Simulation summary

BLYP run on (110)-oriented N2 O1 Ti2 Zr1 surface (space group No. 107), 10.9 Å film (remark: doubtful: it includes the strain energy of another functional's geometry) finished: surface energy = 0.6 J m⁻²
r2SCAN run on Na2ThF6 (space group P-62m), (10-10) surface, 20.7 Å film finished: surface energy = 0.3 J m⁻²
SevenNet-l3i5 (machine-learned potential) run on (11-20)-oriented wurtzite gallium arsenide surface, 12.2 Å film finished: surface energy = 0.5 J m⁻² [observed: GaAs (zinc-blende, F-43m): surface energy = 0.86 J/m² ((110) face)]
WC run on (001)-oriented Hf1 Si6 Ta2 surface (space group No. 21), 13.3 Å film (remark: doubtful: it includes the strain energy of another functional's geometry) finished: surface energy = 2.6 J m⁻²
PBE run on (10-10)-oriented Al3 Pt2 surface (space group No. 164), 3.7 Å film finished: surface energy = 1.8 J m⁻²
PBE run on (110)-oriented zinc-blende hafnium carbide surface, 3.5 Å film (remark: doubtful: it includes the strain energy of another functional's geometry) finished: surface energy = 1.9 J m⁻² [observed: HfC (phase not stated): mean surface energy = 1.825 J/m² (1773 K, multiphase equilibrium)]
PBE run on NbMoPd2Si2 (space group Pmn21), (100) surface, 7.4 Å film finished: surface energy = 2.1 J m⁻²
PBE run on (0001)-oriented beta-germanium nitride surface, 4.7 Å film finished: surface energy = 2.0 J m⁻²
LDA run on (10-10)-oriented NiAs-type chromium monotelluride surface (space group No. 194), 7.0 Å film (remark: doubtful: it includes the strain energy of another functional's geometry) finished: surface energy = 0.7 J m⁻²
PET-OMat-S+D3(BJ) (machine-learned potential) run on (11-20)-oriented Al1 Ga1 P2 surface (space group No. 160), 5.8 Å film finished: surface energy = 1.1 J m⁻²
PBE run on (11-20)-oriented lanthanum yttrium oxide surface (space group No. 164), 3.8 Å film (remark: doubtful: it includes the strain energy of another functional's geometry) finished: surface energy = 1.0 J m⁻²
PBE+D4 run on (11-20)-oriented Al2 Si2 Sr1 surface (space group No. 164), 8.4 Å film (remark: doubtful: it includes the strain energy of another functional's geometry) finished: surface energy = 1.0 J m⁻²